Computed values

r²SCAN molecular dynamics predicts that one impact of a neutral 25 eV H atom on bare Ru(0001) (incident along the normal, on a line that passes 0.77 Å from Ru at the top and 1.30 Å from Ru 2.0 Å below the top, slab at 0 K, depths below the host's highest atom, negative above it) (remark: one trajectory, not a mean; leaves out the loss to the electrons, which may be larger) has a projectile depth d(t = 5.7 fs) of 0.55 Å, a projectile depth d(t = 6.6 fs) of 0.95 Å, a projectile depth d(t = 7.7 fs) of 1.25 Å, a projectile depth d(t = 7.8 fs) of 1.22 Å, a projectile depth d(t = 9.8 fs) of 0.12 Å and a projectile depth d(t = 11.7 fs) of -1.06 Å.
PBE0-D3(BJ)//ωB97X-D3(BJ) predicts that the vapor-phase conversion of Ga(CH3)3 and CF3 into Ga(CH2)(CH3)2 and CHF3 by an abstraction mechanism (remark: the same calculation in ωB97M-V missed its lab check on activation energies) has a ΔH‡ (298 K, doublet path, vs. separated reactants) of 20.8 kJ/mol.
ωB97M-V/SMD//B3LYP-D4 with no outer waters gives the aqueous conversion of [Cr(C2H6NO)(H2O)4]²⁺ (octahedral, quartet, ligand bound by 1 alcohol O and 1 amine N) to [Cr(C2H7NO)(OH)(H2O)3]²⁺ (octahedral, quartet, ligand bound by 1 alcohol OH and 1 amine N, protonated at coordinated alcohol O) (balanced by liquid water; ligand, in any protonation state: ethanolamine) (remark: not checked against measurements) a ΔG⦵ at 25 °C of 5.0 kJ/mol.
PW6B95-D3(BJ)//ωB97X-D3(BJ) predicts that the gas-phase formation of Ta(CH3)2Cl3 and CH4 from Ta(CH3)3Cl2 and HCl by protonolysis (remark: the same calculation in ωB97M-V missed its lab check on transition metals' reaction enthalpies) has a heat of reaction ΔH at 298 K of -160.9 kJ/mol.